Computed values

Compound & Symmetry & Case & Method & Remark & Calculated band gap E$_g$ [eV] \\
\hline
Nb5W2 & I4/mmm & (100) surface, 4.8 Å film & r2SCAN & - & 0.0 \\
BaHfAs$_2$ & R$\bar{3}$m & (11$\bar{2}$0)-oriented surface, 4.0-Å-thick slab & HISS+SOC & - & 1.9 \\
SrCa$_5$SeTe$_5$ & Cm & - & revPBE0 & - & 3.1 \\
half-Heusler TiRhSb & F$\bar{4}$3m & (110)-oriented surface, 10.7-Å-thick slab & HSE06 & - & 0.6 \\
GdTe$_3$ & Cmcm & free-standing 2D crystal, 2-layer slab & HSE03 & - & 0.0 \\
PdAuAgIn & I$\bar{4}$m2 & (100)-oriented surface, 6.2-Å-thick slab & PBEsol & - & 0.0 \\
BaLa$_4$ & I4/mmm & - & HSEsol & - & 0.0 \\
TaNb2W2Mo & - & (100) film, about 10 Å thick (on the ordered crystal's own axes) & EV93 & - & 0.0 \\
Cu$_4$Hg$_2$SiGeS$_4$Se$_4$ & P1 & - & B3PW91 & - & 1.3 \\
PtPdSe$_4$ & C2/m & free-standing 2D crystal, 1-layer & PBEsol+DMFT & - & 0.6 \\
In$_3$S$_4$ & Cmmm & - & AM05 & - & 0.0 \\
ScCoP & Pnma & (010)-oriented surface, 7.4-Å-thick slab & HISS & - & 0.7 \\
Fe$_2$CoPtB$_2$ & Fmm2 & - & HISS & - & 0.0 \\
BaCd & - & thin (110)-oriented layer, approx. thickness 9 Å, Sr instead of the outermost Ba & PBEsol & - & 0.0 \\
Sr$_2$CuGe$_2$O$_7$ & P$\bar{4}$2$_1$m & (100)-oriented surface, 12.4-Å-thick slab & HSE06 & - & 3.4 \\
BaCaPb & P4/nmm & (101)-oriented surface, 13.3-Å-thick slab & PBEsol & doubtful: the gap is so narrow that the bands may be crossed or inverted & 0.1 \\